Computed values

compound	space group	system	theory	remark	result	observed
γ-iron disilicide	-	-	OFR2	-	electronic density of states near the Fermi level (within about 0.2 eV) 0.873 states/eV per atom; average Fermi velocity 4.105 10⁵ m/s	-
Ba2OTe	P4/nmm	+3% shear strain between [001] and [100]	PET-OMAD-S (machine-learned potential)	-	strain energy 0.978 meV atom⁻¹; τ$_{shear}$ 0.327 GPa	-
rhombohedral ordered Al$_{0.5}$Ga$_{0.5}$N	R3m, No. 160	(0001) biaxial strain, ε = -0.8%	r2SCAN	-	strain energy 2.180 meV atom⁻¹; avg. in-plane stress (+ = tension) -4.057 GPa	-
half-Heusler SnCoV	F-43m, No. 216	-	LDA	-	electron effective mass m* 0.39 m_0	-
rhombohedral HfZnS$_{3}$	R-3c, No. 167	-	vdW-DF3-opt2	-	V/N 20.8 Å³/atom	-
Ga3AlP2As2	Fmm2	-	TM	-	V/N 21.3 Å³/atom	-
CaSnO3	R-3	-3% uniaxial strain along [11-20]	r2SCAN	-	strain energy 6.262 meV atom⁻¹; axial stress under uniaxial loading (tensile positive) -4.811 GPa	-
trigonal Al$_{2}$Fe$_{7}$	P-3m1, No. 164	(0001) biaxial strain, ε = +1.2%	MACE-MPA-0 (machine-learned potential)	-	strain energy 3.975 meV atom⁻¹; avg. in-plane stress (+ = tension) 4.332 GPa	-
AgCuIn	I4mm	-	HSEsol	-	electronic density of states near the Fermi level (within about 0.2 eV) 0.198 states/eV per atom; average Fermi velocity 13.89 10⁵ m/s	-
cubic magnesium telluride	F-43m, No. 216	under +4.5% shear between [001] and [110]	r2SCAN	without LO-TO splitting	highest Γ-point phonon frequency 239 1/cm	unstrained MgTe (phase not stated): zone-centre TO phonon 235 cm⁻¹ (300 K, Raman spectroscopy)
monoclinic ZnSeF	C2, No. 5	(001) biaxial strain, ε = +1.6%	HSE06	-	calculated bandgap energy 2.75 eV	-
rhombohedral ZrSnCl$_{6}$	R-3, No. 148	-	PBEsol	-	E$_{f}$ -1.56 eV atom⁻¹	-
tetragonal Al$_{4}$Ru$_{3}$Fe	P4/mmm, No. 123	lattice parameters set to FeNi$_{3}$Al$_{4}$ values	PBEsol+DMFT	-	largest long-lived d-shell local moment in the paramagnetic state 0.713 μB; maximum instantaneous local moment of a d shell 1.773 μB; quasiparticle mass enhancement 1.497	-
PbSb2SnO6	R3	-	r2SCAN	-	compression modulus 54 GPa	-
tetragonal ZnPt$_{2}$Ir	P4/mmm, No. 123	-	HSE12s	-	V/N 14.4 Å³/atom	-
tetragonal Au$_{2}$Ti$_{3}$	I4/mmm, No. 139	-	PBEsol	-	calculated bandgap energy 0.00 eV	-
orthorhombic InRu$_{3}$Sc$_{2}$	Cmmm, No. 65	-	OFR2	-	electronic density of states near the Fermi level (within about 0.2 eV) 0.987 states/eV per atom	-
tetragonal WNb$_{4}$	I4/m, No. 87	(001) biaxial strain, ε = -0.75%	MACE-MPA-0 (machine-learned potential)	without LO-TO splitting	highest Γ-point phonon frequency 224 1/cm	-
hexagonal Mo$_{2}$PtNbS$_{8}$	P-6m2, No. 187	-	HSE06+D3(BJ)	-	electronic density of states near the Fermi level (within about 0.4 eV) 0.299 states/eV per atom	-
orthorhombic ZrTaN$_{2}$	Pmc2$_{1}$, No. 26	-	PBEsol	-	compression modulus 185 GPa	-
Ca6SeSTe4	C2/m	-	r2SCAN	-	reciprocal of the direction-averaged inverse hole effective mass 0.391 m_0	-
TaHfCN	R3m	-	HSE06	-	V/N 11.4 Å³/atom	-
YPd2As2	P-3m1	on the lattice of YCu2As2	HSE06	-	electronic density of states near the Fermi level (within about 0.2 eV) 0.469 states/eV per atom	-
trigonal Al$_{2}$TaHf$_{3}$C$_{2}$	P3m1, No. 156	-	PBEsol	-	V/N 15.6 Å³/atom	-